{"formula": "Nb3S5", "sg": "P1", "case": "Ti(Nb) (site 3 of 6), 1 out of 12", "xc": "GAM", "remark": "doubtful: it includes the strain energy of another functional's geometry", "substitutional energy [eV]": -0.15}
{"formula": "MgMnGe", "sg": "P4/nmm", "xc": "GGA-PBEsol", "magnetic moment per atom [μ_B/atom]": 0.63}
{"formula": "A15 Mo3Ge", "case": "Al(Mo), 1 out of 24", "xc": "GGA-PBEsol", "lattice parameter a [Å]": 4.904, "mean dopant–neighbour distance over the 14 closest atoms [Å]": 2.846, "relative change in mean atomic volume [%]": 0.038}
{"formula": "Ni2AuIn2", "sg": "P4/mbm", "case": "(100)-oriented surface, d_slab = 6.9 Å", "xc": "r²SCAN+rVV10", "calculated band-gap energy [eV]": 0.00}